Calculated properties

formula	case	functional	remark	result
C2H5OH* on an otherwise adsorbate-free Ta(110) facet	molecular adsorption, coverage 0.81 nm⁻²	rev-vdW-DF2	at best metastable, as a reacted form is lower in r2SCAN+rVV10	shortest bond from adsorbate O to surface Ta 2.38 Å
the reaction Rh(acac)3* → Rh(CH3C(O)CHC(CH2)O)(acac)2* + H* on Rh(111) precovered with 15.9 Si per nm²	1.57 nm² cell, acac: acetylacetonate	r2SCAN+rVV10//rev-vdW-DF2	this method puts whole depositions too far uphill; the slab's lower magnetic state isn't used	energy change of the surface reaction, each species adsorbed on its own -2.60 eV